At the PW91 level, the (100) surface of Li3PS4 [I-42m] (13.9 Å film) shows a computed band gap of 2.13 eV. When bulk HfO2 (amorphous) is measured, the band gap is 5.7 eV (electron energy loss spectroscopy). According to HSE06@PBE, the (100) surface of HfO2 [P42/nmc] (3.6 Å film) has a computed band gap of 5.65 eV. According to optB88-vdW, rhombohedral InGaScAlO6 [R3, No. 146] has a computed band gap of 2.86 eV. At the DFT-HSE06 level, a trigonal MnHgSeTe(11-20) slab [P3m1, No. 156] (8.8 Å film) (remark: not the ground state) shows a computed band gap of 1.32 eV. Experiment gives bulk HfSiO4 (amorphous) a band gap of 6.0 eV. According to HSE06@PBE, a cubic HfSiO4(110) slab [F-43m, No. 216] (5.8 Å film) has a computed band gap of 6.32 eV. At the DFT (LDA) level, a monoclinic ordered PbS0.4Se0.6(110) slab [C2/m, No. 12] (12.3 Å film) shows a computed band gap of 0.80 eV. At the DFT-HSE06 level, monoclinic ordered Si0.5Ge2.5N4 [Pm, No. 6] shows a computed band gap of 4.04 eV. According to HSE06@PBE, the (010) face of orthorhombic indium gallium phosphide (In2GaP3) [Imm2, No. 44] (6.1 Å film) has a computed band gap of 1.26 eV. According to DFT-r2SCAN, an orthorhombic ordered CdSe0.5Te0.5(100) slab [Pmn2_1, No. 31] (4.4 Å film) has a computed band gap of 2.59 eV. According to DFT-PBEsol, the (100) face of monoclinic scandium indium aluminum nitride (Sc3In2AlN6) [C2/m, No. 12] (14.3 Å film) has a computed band gap of 0.40 eV. According to DFT-PBEsol, orthorhombic ordered Cs0.5Rb0.5O [Imm2, No. 44] has a computed band gap of 1.73 eV. According to DFT-r2SCAN, rhombohedral ordered MgS0.5Se0.5 [R3m, No. 160] has a computed band gap of 3.28 eV. At the PBE0@PBE level, rhombohedral ordered CdS0.5Se0.5 [R3m, No. 160] shows a computed band gap of 2.30 eV. At the DFT-HSE06 level, orthorhombic magnesium cadmium zinc oxide (MgCdZn2O4) [Amm2, No. 38] shows a computed band gap of 2.28 eV. Experimentally, Si0.5Ge0.5 (alloy, amorphous) has an optical gap of 1.43 eV (film, hydrogenated a-Si,Ge:H, about 50 at.% Ge, magnetron sputtered, Tauc plot). According to PBE+D2, a zinc-blende Si0.5Ge0.5(110) slab [F-43m, No. 216] (7.9 Å film, hydrogen-capped) has a computed band gap of 1.25 eV. According to optB88-vdW, monoclinic Sn4Hf3GeN8 [Pm, No. 6] has a computed band gap of 1.62 eV. At the DFT-PBE level, orthorhombic ordered Zr0.25Ti0.75N [Cmmm, No. 65] shows a computed band gap of 0.00 eV. Measurements on bulk AlSb (zincblende, F-43m) find a band gap of 1.62 eV. At the DFT (LDA) level, a zinc-blende AlSb(110) slab (8.7 Å film) shows a computed band gap of 0.68 eV. In the lab, bulk Sb2Te3 (tetradymite, R-3m) shows a band gap of 0.3 eV (298 K). At the PBEsol+D3 level, a sheet of Sb2Te3 [R-3m] (1 layer) shows a computed band gap of 0.78 eV. At the DFT-PBE level, NaAg2CuI4 [P-42m] shows a computed band gap of 1.40 eV. At the HSE06@PBE level, the (11-20) surface of InAlPAs [R3m] (6.2 Å film) shows a computed band gap of 1.12 eV. According to DFT (LDA), an isolated sheet of monoclinic NbWSe3S [Cm, No. 8] (2 layers) has a computed band gap of 0.00 eV. According to HSE06@PBE, a trigonal InGaPAs(11-20) slab [P3m1, No. 156] (4.1 Å film) has a computed band gap of 2.55 eV. At the DFT (LDA) level, an isolated sheet of monoclinic ordered ZrSe1.5S0.5 [Cm, No. 8] (2 layers) shows a computed band gap of 0.16 eV.